DFT results

rMS-RPBEl gives the Ta_W defect (site 1 of 3) in NbW₃Se₆Te₂ (Pm, #6) (1 of 6 replaced) (remark: doubtful: it includes the strain energy of another functional's geometry) an energy of substitution of -0.78 eV.
r2SCAN+rVV10 predicts that a sheet of Ge4SSe3 (P21/m) (2 layers) has a harmonic average of the effective mass of holes over crystal directions of 1.755 mₑ.